First-principles data

1. amorphous SiO2 surface with an OH density of 4.1 nm⁻², etch step (*O)3Si(OH) + H2O(g) + H2O(g) → (*O)2Si(OH)2 + *OH + H2O(g) (H2O breaking the Si-O back bond, with a second H2O as the proton's relay), at a site where one Si atom starts bonded to O at 1.59, O at 1.61, O at 1.64, O at 1.65 Å, 1.45 nm² cell: HSE06-D3(BJ)//r2SCAN+rVV10 (remark: not checked against measurements; a better way to the gas may need less; one patch of a glass that a learned potential made; one site of one small amorphous model; the surface is metastable, as it has a lower form) desorption energy of the gaseous product 0.68 eV